(111) face of Si with one Si–H bond per top-layer atom, ordered monolayer of the alkene C8H3F5 (Si-H* + R-CH=CH2 → Si-CH2CH2R*, R = pentafluorophenyl), areal density 3.91 nm⁻², 2-molecule supercell by optB88-vdW on rev-vdW-DF2 geometries (remark: this kind of calculation missed its lab check; such changes were mostly too negative) -> work function change upon coating (vacuum level shift, no band bending) 1.03 eV